ωB97M-V//PBE0-D3(BJ) predicts that the gas-phase reaction Bi(NMe2)3 + H2O → Bi(NMe2)2(OH) + HNMe2 (remark: not checked against measurements) has an enthalpy of reaction at 298 K of -27.9 kJ/mol, a G(products) − G(reactants) at 298 K and 1 bar of -38 kJ/mol, a G(products) − G(reactants) at 500 K and 1 bar of -45 kJ/mol and a G(products) − G(reactants) at 700 K and 1 bar of -53 kJ/mol.

RPBE ΔSCF on r2SCAN+rVV10 geometries predicts that a surface Al atom (bonded to 6 Ni and 4 Al, and to O of the adsorbate; level with the adsorbate-free surface's top heavy atom; one of 2 alike) beside intact adsorbed OH on pristine NiAl(110) (coverage 1.08 per nm²) (remark: its lab check passed, but had no case like this) has an aluminum 2p3/2 core-electron binding energy shift (ΔCEBE) from the same level in the substrate of 0.46 eV.

rev-vdW-DF2 predicts that the loss of one H atom from adsorbed SiH2F to the W(110) surface, leaving SiHF* and H* (remark: not checked against measurements) has a ΔEr (each adsorbed species calculated separately) of -0.37 eV.

rev-vdW-DF2 predicts that the reaction Ru(C2H5)* → Ru* + C2H5* on Ru(0001) (remark: this method missed its lab check) has an activation barrier relative to the adsorbed reactant of 0.52 eV.

r2SCAN+rVV10//rev-vdW-DF2 predicts that the fragmentation Ta(CH3O)2(NH3)(a) → Ta(CH3O)2(a) + NH3(a) on (10-11)-oriented ε-TaN with nitrogen termination (remark: this method puts whole depositions too far uphill) has a ΔEr (each adsorbed species calculated separately) of -0.64 eV.

rev-vdW-DF2 gives the surface reaction CHCH(C)O_ads → CHCHO_ads + C_ads over Rh(211) a r‡(C–C), breaking bond of 2.07 Å, a magnitude of the imaginary frequency at the transition state in the rigid-slab approximation of 358 cm^-1, a net Bader charge on the adsorbate in the activated complex of -0.80 e and a zero-point energy contribution to the forward activation barrier of -0.04 eV.

RPBE//r2SCAN+rVV10 predicts that the reaction O-H* + W(NtBu)2(NMe2)2 → O-W(NtBu)2(NMe2)* + HNMe2 (first ligand exchange) on OH-terminated α-Al2O3(0001) with a bridging-OH coverage of 15.3 per nm² (1.37 nm² cell) (remark: not checked against measurements; includes a rearrangement after desorption; other bonds change too) has a product desorption energy of -1.66 eV.

r2SCAN meta-GGA gives an In atom (neighbours O at 2.08, 2.08, 2.10, 2.12 and 2.19 Å; nearest metal Ga at 3.01 Å; 2.25 Å from the defect) at an O vacancy (charge +2; the missing O was bonded to 3 In and 1 Zn; nearest metals In at 2.3 Å, In at 2.4 Å, In at 2.4 Å, Zn at 2.7 Å and Ga at 3.6 Å) in amorphous In-Ga-Zn oxide (In:Ga:Zn = 4:1:1) (remark: not checked against measurements; a learned potential made the glass; includes a lasting rearrangement of the glass; without the cell's charged background, about 0.2 eV higher per unit of positive charge; with the core hole its sign may differ) an initial-state chemical shift of the In 1s binding energy from its mean in the defect-free film of -0.01 eV and an initial-state chemical shift of the In 1s XPS binding energy from the same atom's defect-free value of 0.64 eV.

r2SCAN with semicore states gives an O atom (bonded to 1 In and 2 Ga at 1.83 to 2.27 Å) in amorphous oxide of In and Ga in the atomic ratio 1:1 (defect-free, quenched sample 3) (remark: such values missed their lab check; a learned potential made the glass) a ¹⁷O quadrupole coupling C_Q (eQV_zz/h) of 5.47 MHz.

DFT-LDA gives polar orthorhombic (Pca2_1) ZrO2, Sc on 6.25% of cation sites, compensating O vacancies on 1.56% of O sites, uncompensated O vacancies on 3.12% of O sites (stress-free, one quasi-random Zr30Sc2O61 cell, single domain, axis 1 the long one and 3 along the polarization as counted from fluorite) (remark: not checked against measurements) an elastic modulus C44 of 77 GPa, an elastic modulus C55 of 84 GPa and an elastic modulus C66 of 112 GPa.

r2SCAN+rVV10 gives tricarbonyl(trimethylenemethane)ruthenium adsorbed on a full inhibitor layer of tris(dimethylamino)(methyl)silane (bound by SiMe(NMe2)3 + H* → SiC5H15N2* + C2H7N; 1.4 per nm²), less one molecule per cell, on amorphous SiO2 with 4.1 OH per nm² (1.45 nm² cell) (remark: one patch of a glass that a learned potential made; the slab has a lower form) a minimum Ru(molecule)–H(surface) distance of 2.77 Å, a z(Ru, precursor) − z(top heavy atom, undisturbed layer) of -0.4 Å and a net QTAIM (Bader) charge of the adsorbed species of 0.03 e.

DFT (PBEsol) gives YPtP (P-6m2) (r2SCAN structure) a ρ₀λ product along a (constant mean free path approximation) of 18.2 ×10⁻¹⁶ Ω m², a ρλ along the c axis at constant λ of 15.2 ×10⁻¹⁶ Ω m² and a resistivity × mean free path (constant MFP, based on direction-averaged conductivity) of 17.0 ×10⁻¹⁶ Ω m².

ωB97M-V without VV10//ωB97X-D3(BJ) gives gaseous Rh(cod) (name: (1,5-cyclooctadiene)rhodium) (remark: not checked against measurements) a rotationally averaged electronic polarisability in the static limit of 18.3 Å³.

optB88-vdW//rev-vdW-DF2 predicts that the reaction CNC* → CN* + C* on Ni(111) (remark: the same calculation in rev-vdW-DF2 missed its lab check) has an activation barrier relative to the adsorbed reactant of 0.58 eV.

HSE06 (partly with r2SCAN force constants) + T-matrix and Boltzmann transport predicts that a substitutional Br impurity (BrSi) in diamond cubic silicon (charge +1, no free-carrier scattering, 1e20 defects/cm³) (remark: the same calculation in r2SCAN missed its lab check on dopants that give free carriers; rough, as its electronic state depends on the k-points) has a lattice thermal conductivity κL at room temperature for a boundary mean free path of 20 nm of 12.8 W m-1 K-1, a lattice thermal conductivity κL at room temperature for a boundary mean free path of 100 nm of 22.7 W m-1 K-1 and a lattice thermal conductivity κL at room temperature for a boundary mean free path of 1000 nm of 32.2 W m-1 K-1.

CCSD(T)//PBE0-D3(BJ) gives the gas-phase reaction SiBr(CH3)3 → Si(CH2)(CH3)2 + HBr (remark: the same calculation in ωB97M-V missed its lab check on main-group barriers; the saddle lies below the separated products) a ΔH‡_298 (single step) of 302.2 kJ/mol.

HSE06+rVV10 on r2SCAN+rVV10 geometries predicts that one Pt atom on free-standing monolayer 1T-HfS2 with one S vacancy in the upper face (remark: not checked against measurements) has a through-sheet diffusion barrier from above, starting at the landing site of 2.97 eV and an activation energy for passing through the sheet from below, starting from the landing site of 0.74 eV.

rev-vdW-DF2//r2SCAN+rVV10 gives the reaction GeH4(g) → GeH3* + H* (dissociative adsorption; GeH3 goes to the Ge atom and H to the Sn atom) at the two atoms of one dimer (bare Ge and bare Sn) on Ge(001)-(2×1):H surface, apart from the reacting sites (2.56 nm² cell) (remark: not checked against measurements; other bonds change too; the product isn't quite the equation's) a reaction energy from separated reactants to product of 0.13 eV.

r2SCAN+rVV10//rev-vdW-DF2 predicts that *SiClF3 → *SiF3 + *Cl on t-WSi2(112) (tetragonal phase, Si-terminated) (remark: not checked against measurements) has a ΔEr (each adsorbed species calculated separately) of -1.36 eV.

transition-state theory with Eckart tunneling on PW6B95-D3(BJ)//ωB97X-D3(BJ) predicts that the gas-phase silylation Pt(CH3)2(cod) + SiH4 → Pt(SiH3)(CH3)(cod) + CH4 (cod: 1,5-cyclooctadiene) (remark: not checked against measurements) has a log₁₀[k∞(100 °C)/(cm³ molec⁻¹ s⁻¹)] of -25.2, a log₁₀[k∞(200 °C)/(cm³ molec⁻¹ s⁻¹)] of -22.8, a log₁₀[k∞(300 °C)/(cm³ molec⁻¹ s⁻¹)] of -21.2 and a log₁₀[k∞(400 °C)/(cm³ molec⁻¹ s⁻¹)] of -20.1.

r2SCAN+rVV10 predicts that the reaction O-H* + Hf(OiPr)4 → O-Hf(OiPr)3* + iPrOH (Hf(OiPr)4 = tetraisopropoxohafnium) on Cu2O(100) with a bridging OH density of 5.6 nm⁻², as a model of the native oxide on Cu (1.43 nm² cell) (remark: crowded by its periodic images) has a transition-state Bader charge of the reacting H atom of 0.62 e and a transition-state Bader charge of the reacting Hf atom of 2.67 e.

rev-vdW-DF2 predicts that the band of the antisymmetric Mo-O stretch of O bonded to Mo (one mode per cell) at the reacting site after the step Si-H* + MoO2Cl2 → Si-MoO2Cl* + HCl on (2×1)-reconstructed Si0.5Ge0.5(100) surface with each dimer atom capped by a single H (1.2 nm² cell) (remark: one random arrangement of the alloy; the product may have lower forms) has a harmonic vibrational wavenumber ν̃ of 941 cm^-1.

ωB97M-V/C-PCM//B3LYP-D4 predicts that the reaction Si(NH2)(OSiH3)2(NHSiH3) + H3PO4 → SiH3(NH2) + Si(NH2)(OSiH3)2(OP(O)(OH)2) in water (undissociated molecules at 1 mol/L in pure water, no explicit solvent) (remark: checked against only a few measurements) has a change in Gibbs energy on reaction at 25 °C of -33.9 kJ/mol.

scalar-relativistic r2SCAN predicts that an isolated pair of neutral Te and La atoms (lowest electronic state found, relative to the separate atoms) (remark: not checked against measurements) has a pair potential V(r) at r = 0.8 Å of 784.0 eV, a pair potential V(r) at r = 0.9 Å of 502.1 eV, a pair potential V(r) at r = 1 Å of 327.7 eV and a pair potential V(r) at r = 1.1 Å of 221.0 eV.

r2SCAN meta-GGA predicts that the O-site F dopant in a-InGaZnO4 (270 K/ps quench) (at an O site originally bonded to Ga at 1.82 Å, In at 2.13 Å, In at 2.18 Å, Fermi level at the conduction band minimum, against ½F2 and ½O2) (remark: a learned potential made the glass; not checked against measurements; one site in one model; in a larger cell the conduction band may take its electrons) has an E_f (q = -1) of 0.09 eV.

RPBE//rev-vdW-DF2 gives SiClN(CH3)2* → SiN(CH3)2* + Cl* on the Si-terminated NiSi2(111) surface an activation barrier relative to the adsorbed reactant of 0.28 eV.

DFT (PBEsol) gives the polar Pca2₁ phase of ZrO2 with 6.25 cat.% Ga and 6.25 cat.% Ta (stress-free, one quasi-random Zr28Ga2Ta2O64 cell, uniform polarization reversal with oxygen crossing the cation planes, through Pbcm) (remark: not checked against measurements) an energy barrier to polarisation reversal, ΔEb of 127.4 meV per formula unit, an energy offset of the reversed-polarization state from the starting state, without dopant migration of 3.3 meV per formula unit and a spontaneous polarisation along c, taken as half the switched charge of 72.1 μC cm⁻².

harmonic transition-state theory on rev-vdW-DF2 predicts that *MoCl5 → *MoCl4 + *Cl on Mo(110) predosed with oxygen to 10.7 atoms nm⁻² (1.12 nm² cell) (remark: this method missed its lab check on clean surfaces' barriers; the layer rearranges into a higher form than its reference, and a lower one may exist; it may split as it lands; the layer has a lower arrangement that the search missed; further bonds break past the saddle) has a decadic logarithm of the forward rate coefficient in s⁻¹ at 200 °C of 6.3, a decadic logarithm of the forward rate coefficient in s⁻¹ at 300 °C of 7.5 and a decadic logarithm of the forward rate coefficient in s⁻¹ at 400 °C of 8.3.

PBE0-D3(BJ) predicts that the gas-phase reaction TeH(vinyl) → Te + C2H4 has an absolute value of the TS imaginary frequency of 705 cm^-1, an interatomic distance between tellurium and hydrogen in the transition state, for the bond that breaks of 1.785 Å, an interatomic distance between tellurium and carbon in the transition state, for the bond that breaks of 2.200 Å and a C-H distance of the forming bond at the TS of 1.365 Å.

LAK + Boltzmann transport with a constant mean free path gives 1T-tantalum carbosulfide (r2SCAN structure) (remark: not checked against measurements; without dispersion, so weakly bound layers or chains may lie too far apart) a transverse ordinary magnetoresistance Δρ/ρ0 (three-axis mean, B × mean free path = 100 T·nm) of 1.9 %, a transverse ordinary magnetoresistance Δρ/ρ0 (three-axis mean, B × mean free path = 1000 T·nm) of 56 %, an orbital LMR at B × MFP = 100 T nm (mean of three axes) of 1.7 % and an orbital LMR at B × MFP = 1000 T nm (mean of three axes) of 26 %.

HSE06 hybrid DFT predicts that a Ta interstitial (Ta_i) in wurtzite gallium nitride (P63mc) has a nearest-neighbour Ta–N distance, charge state +5 of 1.86 Å and a nearest-neighbour Ta–N distance, charge state +1 of 2.00 Å.

DFT (PBEsol) predicts that wurtzite AlN with B on 8.33% of the cation sites ((0001) film at -1% biaxial strain, one quasi-random Al44B4N48 cell, single domain) (remark: not checked against measurements) has an elastic modulus C11 of 414 GPa, an elastic modulus C12 of 155 GPa, an elastic modulus C13 of 113 GPa, an elastic modulus C33 of 395 GPa and an elastic modulus C44 of 113 GPa.